Calculated properties

1. YLaSiSe (space group #160), fixed LaYGeSe cell: LAK DOS near EF (about ±0.2 eV) 0.145 states/eV per atom
2. RuCoNiAl3 (space group P3m1): HSE12s DOS near EF (about ±0.2 eV) 0.336 states/eV per atom
3. MnP-type vanadium monosulfide: DFT (r2SCAN) DOS near EF (about ±0.2 eV) 0.869 states/eV per atom
4. intermetallic V3Cu (space group #65), under 10 GPa: rSCAN DOS near EF (about ±0.2 eV) 0.832 states/eV per atom, mean Fermi speed 3.573 10⁵ m/s
5. ordered In1.5Al0.5AsBi (space group #156), fixed In3AlAs2Sb2 cell: DFT (PBEsol) DOS near EF (about ±0.2 eV) 0.146 states/eV per atom
6. NbIn (space group P21/m): DFT (LDA) DOS near EF (about ±0.2 eV) 0.449 states/eV per atom, mean Fermi speed 3.746 10⁵ m/s
7. Ba2CoGa (space group R3m), on the lattice of Ba2PtGa: DFT (PBEsol) DOS near EF (about ±0.2 eV) 1.156 states/eV per atom
8. Nb2SiSb3 (space group P-4m2): AM05 DOS near EF (about ±0.2 eV) 0.356 states/eV per atom